Calculated properties

At the PBEsol level, CaLaPdGa (F-43m) shows a min. optical phonon freq. at Γ (imag. as negative) of 53.92 cm^-1.
At the MACE-MPA-0 (machine-learned potential) level, NiPt5Fe2 (I4/mmm) ((001) plane strained biaxially by -2.4%) shows a min. optical phonon freq. at Γ (imag. as negative) of 62.23 cm^-1.